Computed values

Q: What does HSE06 give for the Zr_Y–Hf_Y complex in cubic yttrium(III) oxide (space group Ia-3) (charge +1, spin 1/2, on the Y site with 6 O at a mean 2.28 Å and the Y site with 6 O at a mean 2.28 Å, about C1 symmetry, nucleus: Y with 6 O at 2.24 to 2.36 Å, 3.83 Å from the atom with the most spin) (remark: hardly checked against measurements for such a metal; the isotropic part lacks core polarization)?
A: The isotropic part of the ⁸⁹Y hyperfine tensor is -5.43 MHz and the anisotropic ⁸⁹Y hyperfine parameter b (A∥ = a + 2b) is -1.73 MHz.

Q: What does DD-PBE0 on HSE06 geometries give for the Va_O–Y_Hf complex in ordered Hf0.5Zr0.5O2 (space group Pc) (polar orthorhombic phase, Hf and Zr in alternate (001) planes, charge 0, spin 1/2, on the O site with 2 Hf and 1 Zr at a mean 2.11 Å, about C1 symmetry, nucleus: Y with 7 O at 2.21 to 3.02 Å, part of the defect, 3.8 Å from the atom with the most spin) (remark: the isotropic part lacks core polarization)?
A: The isotropic part of the ⁸⁹Y hyperfine tensor is -67.5 MHz and the anisotropic ⁸⁹Y hyperfine parameter b (A∥ = a + 2b) is -5.92 MHz.

Task: estimate the r2SCAN on HSE06 geometries result for Al on Zr's site next to Y on Zr's site in monoclinic ZrO2 (space group P21/c) (charge -1, spin 1/2, about C1 symmetry, nucleus: Y with 7 O at 2.16 to 2.57 Å, part of the defect, 2.57 Å from the atom with the most spin) (remark: this charge is never the stable one; the isotropic part lacks core polarization).
Answer: isotropic part of the ⁸⁹Y hyperfine tensor -8.62 MHz and anisotropic ⁸⁹Y hyperfine parameter b (A∥ = a + 2b) -2.05 MHz

Task: estimate the r2SCAN on HSE06 geometries result for the Y_La–N_O complex in hexagonal lanthanum(III) oxide (charge 0, spin 1/2, on the O site with 6 La at a mean 2.73 Å, about Cs symmetry, nucleus: Y with 6 O at 2.24 to 2.73 Å and 1 N at 2.69 Å, part of the defect, 2.69 Å from the atom with the most spin) (remark: the isotropic part lacks core polarization).
Answer: isotropic part of the ⁸⁹Y hyperfine tensor 4.95 MHz and anisotropic ⁸⁹Y hyperfine parameter b (A∥ = a + 2b) -0.47 MHz